Q: What does DFT-PBEsol give for decohesion at a (0001) layer of interstitial boron atoms in hexagonal Co [P6₃/mmc] (4.78 B per nm² or 1 per 4 primitive cells of the plane, neutral cell, cut between atomic planes 1.98 Å apart) (remark: not checked against measurements)?
A: The rigid ΔW_sep per B atom (doped minus pure crystal) is 0.29 eV, the critical cleavage stress σc for rigid separation is 37.9 GPa and the change in peak cohesive stress (σ_max − σ_max,pure)/σ_max,pure is 4.5 %.